{"compound": "GaPO4", "space_group": "I-4", "method": "r²SCAN", "remark": "doubtful", "hole mass (harmonic mean over directions) [m_e]": 4.591}
{"compound": "YLuSi2O7", "space_group": "C2", "system": "-1.6% biaxial strain in the (001) plane", "method": "vdW-DF2", "hole mass (harmonic mean over directions) [m_e]": 2.916}
{"compound": "wolframite-type MgWO4", "space_group": "P2/c", "system": "-1% biaxial strain in the (010) plane", "method": "PBEsol", "remark": "doubtful", "hole mass (harmonic mean over directions) [m_e]": 3.556}
{"compound": "HfLi₈O₆", "space_group": "R-3", "method": "r²SCAN", "hole mass (harmonic mean over directions) [m_e]": 1.299}
{"compound": "Al₅As₂Sb₃", "space_group": "I-4m2", "method": "WC", "hole mass (harmonic mean over directions) [m_e]": 0.175}
{"compound": "AlLa₂O₆Sc", "space_group": "R-3", "method": "LDA", "remark": "doubtful", "hole mass (harmonic mean over directions) [m_e]": 1.017}
{"compound": "MoS₂Se₂W", "space_group": "Pm", "system": "under biaxial strain of -4.5% in the (001) plane", "method": "PBE+D3(BJ)", "hole mass (harmonic mean over directions) [m_e]": 1.127, "energy relative to the unstrained cell [meV/atom]": 66.50, "mean in-plane stress, positive in tension [GPa]": -13.67}
{"compound": "CO₈Si₂Sn", "space_group": "C2", "system": "under biaxial strain of -0.75% in the (001) plane", "method": "SCAN", "remark": "doubtful", "hole mass (harmonic mean over directions) [m_e]": 3.572}
{"compound": "Bi₂Se₂Te", "system": "2D sheet", "method": "revPBE", "hole mass (harmonic mean over directions) [m_e]": 0.719}
{"compound": "aluminum tantalate", "space_group": "C2/m", "system": "under biaxial strain of -0.75% in the (001) plane", "method": "PBE", "hole mass (harmonic mean over directions) [m_e]": 2.801, "energy relative to the unstrained cell [meV/atom]": 1.793, "mean in-plane stress, positive in tension [GPa]": -2.900}
{"compound": "SnMoTeO8", "space_group": "P3m1", "method": "PBE", "remark": "doubtful", "hole mass (harmonic mean over directions) [m_e]": 3.346}
{"compound": "chalcopyrite zinc germanium phosphide", "space_group": "I-42d", "method": "PBEsol", "hole mass (harmonic mean over directions) [m_e]": 0.185, "melting point [K]": 1032, "experimental value": "hole mass 0.5 m_e (260 to 430 K, transport), melting point 1295 K"}
{"compound": "Pb3Nb2O8", "space_group": "C2", "method": "r²SCAN", "hole mass (harmonic mean over directions) [m_e]": 1.197}
{"compound": "CsRbTiCl6", "space_group": "F-43m", "method": "PBEsol", "remark": "doubtful", "hole mass (harmonic mean over directions) [m_e]": 1.713}
{"compound": "indium monosulfide", "system": "2D sheet, uniaxial strain εyy = +1.6%, y in-plane and ⊥ shortest lattice vector", "method": "r²SCAN", "remark": "doubtful", "hole mass (harmonic mean over directions) [m_e]": 3.046}
{"compound": "C₃Si₂Sn", "space_group": "I-4m2", "system": "under biaxial strain of +1.2% in the (001) plane", "method": "LDA", "hole mass (harmonic mean over directions) [m_e]": 0.469, "energy relative to the unstrained cell [meV/atom]": 3.773, "mean in-plane stress, positive in tension [GPa]": 4.294}
{"compound": "H₂KO₃PS", "space_group": "Cm", "system": "+1% equibiaxial strain in (010), other strain components zero", "method": "PBEsol", "remark": "doubtful", "hole mass (harmonic mean over directions) [m_e]": 8.237}
{"compound": "Al₂Bi₂Ga₂S₉", "space_group": "Pbam", "method": "PBE+D3(BJ)", "hole mass (harmonic mean over directions) [m_e]": 1.954}
{"compound": "clinoenstatite (magnesium metasilicate)", "method": "r2SCAN+rVV10", "remark": "doubtful", "hole mass (harmonic mean over directions) [m_e]": 5.691}
{"compound": "BiCl₁₂Cs₄Ta", "space_group": "R-3m", "system": "under biaxial strain of +0.5% in the (0001) plane", "method": "r2SCAN+D3(BJ)-ATM", "hole mass (harmonic mean over directions) [m_e]": 2.740, "energy relative to the unstrained cell [meV/atom]": 0.112, "mean in-plane stress, positive in tension [GPa]": 0.111}
{"compound": "Al₂As₃Ga", "space_group": "Imm2", "system": "pressurized to 3 GPa", "method": "LDA", "hole mass (harmonic mean over directions) [m_e]": 0.204}
{"compound": "Ag₂BrCuS₃Te", "space_group": "Cm", "method": "PBE", "remark": "doubtful", "hole mass (harmonic mean over directions) [m_e]": 0.661}
{"compound": "CuAu-ordered AlInAs2", "space_group": "P-4m2", "system": "+0.8% uniaxial strain along [110]", "method": "PBEsol", "hole mass (harmonic mean over directions) [m_e]": 0.106, "energy relative to the unstrained cell [meV/atom]": 0.294, "uniaxial stress, positive in tension [GPa]": 0.479}
{"compound": "BaO₆PbTi₂", "space_group": "P4/mmm", "system": "keeping the BaPbHf₂O₆ lattice", "method": "PBEsol", "remark": "doubtful", "hole mass (harmonic mean over directions) [m_e]": 1.586}
{"compound": "H₆Na₃O₇Ta", "space_group": "R3", "system": "under biaxial strain of +2.4% in the (0001) plane", "method": "PBEsol", "remark": "doubtful", "hole mass (harmonic mean over directions) [m_e]": 5.316}
{"compound": "MnBr2", "space_group": "C2/m", "method": "r2SCAN+rVV10", "remark": "doubtful", "hole mass (harmonic mean over directions) [m_e]": 1.345}
{"compound": "CuNaO", "space_group": "I4/mmm", "method": "r²SCAN", "hole mass (harmonic mean over directions) [m_e]": 3.514}
{"compound": "Cd₂MgTe₄Zn", "space_group": "Cm", "method": "vdW-DF-C09", "hole mass (harmonic mean over directions) [m_e]": 0.225}
{"compound": "O₈Si₃Zr", "space_group": "P2/m", "method": "r²SCAN", "hole mass (harmonic mean over directions) [m_e]": 1.722, "shear modulus (Hill average) [GPa]": 170.0, "Young's modulus (Hill average) [GPa]": 424.1, "Poisson's ratio (Hill average)": 0.248, "longitudinal speed of sound in a polycrystal [km/s]": 10.41}
{"compound": "Hf₂O₆PbSr", "space_group": "P4/mmm", "method": "PW91", "remark": "doubtful", "hole mass (harmonic mean over directions) [m_e]": 1.585}
{"compound": "InB5N6", "space_group": "Amm2", "method": "PBE+D3(BJ)", "remark": "doubtful: the gap is so narrow that the bands may be inverted", "hole mass (harmonic mean over directions) [m_e]": 0.851}
{"compound": "barium titanate", "space_group": "Amm2", "system": "under biaxial strain of -0.75% in the (010) plane", "method": "PBEsol", "remark": "doubtful", "hole mass (harmonic mean over directions) [m_e]": 1.246}